Calculated properties

r²SCAN ΔSCF predicts that a Ga atom (with a share of the trapped electrons; neighbours O at 1.85 and 1.95 Å; nearest metal Zn at 2.43 Å; 3.57 Å from the defect) at interstitial H (charge -1; as a hydroxyl; nearest metals Ga at 2.4 Å, Zn at 2.4 Å, Zn at 2.5 Å, Ga at 3.0 Å and Ga at 3.4 Å) in amorphous Ga-Zn mixed oxide with a molar Ga-to-Zn ratio of 2:1 (remark: not checked against measurements; a learned potential made the glass; metals trap two of the electrons; includes a lasting rearrangement of the glass; without the cell's charged background, about 0.2 eV higher per unit of positive charge) has a Ga 2p chemical shift in binding energy, referenced to the average of all Ga sites in the defect-free film of -0.49 eV.

r²SCAN ΔSCF predicts that a Ga atom (with a share of the trapped electrons; neighbours O at 1.85, 2.01 and 2.08 Å; nearest metal Zn at 2.57 Å; 1.59 Å from the defect) at an O vacancy with one H 2.1 Å away (charge -1; as H on metal; the missing O was bonded to 1 In, 1 Ga and 1 Zn; the metals nearest to the vacant site are Zn at 1.5 Å, Ga at 1.6 Å, In at 2.4 Å, Ga at 3.1 Å and Zn at 3.3 Å) in amorphous In-Ga-Zn-O (In:Ga:Zn = 1:3:2) (remark: not checked against measurements; a learned potential made the glass; the structure isn't a minimum in HSE06; metals trap two of the electrons, and in HSE06 such forms are almost never as stable as charge +1; without the cell's charged background, about 0.2 eV higher per unit of positive charge) has a Ga 2p chemical shift in binding energy, referenced to the average of all Ga sites in the defect-free film of -0.49 eV.

LAK ΔSCF on r²SCAN geometries predicts that the nearest metal to an H on metal at an O vacancy holding one H (charge +1) in amorphous In-Ga-Zn-O (In:Ga:Zn = 10:1:1) (remark: not checked against measurements; a learned potential made the glass; without the cell's charged background, about 0.2 eV higher per unit of positive charge; some sites aren't minima in HSE06) has a mean shift in Ga 2p core-electron binding energy (ΔCEBE) across 6 sites where the atom is gallium, measured from that element's average in the defect-free film of 0.19 eV, a minimum Ga 2p core-level binding-energy shift over 6 Ga sites (relative to the Ga mean in the defect-free film) of -0.06 eV and a Ga 2p binding energy minus its mean over Ga atoms in the defect-free film, highest of 6 sites where the atom in question is Ga of 0.71 eV.

HSE06 ΔSCF on r²SCAN geometries predicts that a Ga atom (neighbours O at 1.79, 1.83, 1.84 and 1.89 Å; nearest metal Ga at 2.96 Å) in amorphous In-Ga mixed oxide with a molar In-to-Ga ratio of 1:2 (defect-free quenched configuration #7) (remark: not checked against measurements; a learned potential made the glass) has a Ga 2p chemical shift in binding energy, referenced to the average of all Ga sites in the defect-free film of -0.38 eV.

r²SCAN ΔSCF predicts that a Ga atom (with a share of the trapped electrons; neighbours O at 1.89, 1.90 and 1.91 Å; nearest metal Ga at 2.43 Å; 1.56 Å from the defect) at an O vacancy (charge 0; the missing O was bonded to 3 Ga; nearest metals Ga at 1.4 Å, Ga at 1.6 Å, Ga at 2.3 Å, Ga at 3.1 Å and Ga at 3.6 Å) in a-Ga2O3 (remark: not checked against measurements; a learned potential made the glass) has a Ga 2p chemical shift in binding energy, referenced to the average of all Ga sites in the defect-free film of -0.36 eV.

r²SCAN ΔSCF predicts that a random atom in amorphous Ga-Zn mixed oxide with a molar Ga-to-Zn ratio of 1:2 (pristine structure) (remark: not checked against measurements; a learned potential made the glass) has a site-averaged Ga 2p CLS (14 sites, site BE minus mean Ga BE in the defect-free film) of -0.06 eV, a Ga 2p chemical shift with respect to the average Ga 2p binding energy in the defect-free film, lowest of 14 sites of -0.61 eV, a highest of 14 site-resolved gallium 2p binding-energy shifts, with the gallium mean in the defect-free film taken as zero of 0.47 eV, a 1σ spread of the Ga 2p core-level binding-energy shift over 14 sites of 0.31 eV, a site-averaged O 1s CLS (56 sites, site BE minus mean O BE in the defect-free film) of 0.01 eV and an O 1s chemical shift with respect to the average O 1s binding energy in the defect-free film, lowest of 56 sites of -0.82 eV.

PBEsol ΔSCF on HSE06 geometries gives a Ga atom (bonded to 4 O at 1.82 to 1.92 Å; 3.4 Å from the defect's centre; 4.1 Å into the amorphous InGaZnO4 from the interface) at an O vacancy (charge +2; 2.4 Å into the amorphous InGaZnO4 from the interface) in a stack of amorphous HfO2/amorphous InGaZnO4 heterostructure (remark: atoms' shifts narrowly missed their lab check; one small model of the interface; includes a wider rearrangement of the stack; atoms move off their sites) a Ga 2p core-electron binding energy shift (ΔCEBE), zeroed at the interior average of the amorphous InGaZnO4 film without the defect of 0.47 eV, an initial-state contribution to the Ga 2p core-level shift relative to the mean line position inside defect-free amorphous InGaZnO4 of 0.48 eV and a total minus initial-state Ga 2p BE shift, both measured from the mean line inside the amorphous InGaZnO4 with the defect absent of -0.01 eV.

r²SCAN ΔSCF gives Li_Ga-V_N in α-gallium mononitride (charge -1, atom: Ga with 3 N at 1.96 to 1.97 Å, 1.9 Å from the defect) (remark: such values missed their lab check, which had only other elements) a Ga 2p core-electron binding energy shift (ΔCEBE) relative to the pristine lattice of -0.15 eV, an initial-state component of the gallium 2p XPS chemical shift, referenced to the defect-free host of 0.21 eV and a final-state contribution to the Ga 2p core-level shift relative to the perfect crystal of -0.36 eV.